Simulation summary

Formula & Symmetry & Method & Atomic volume [Å³/atom] \\
\hline
trigonal Ba2 O9 Sn3 Sr1 & P$\bar{3}$m1 & PBE+D3(BJ) & 14.4 \\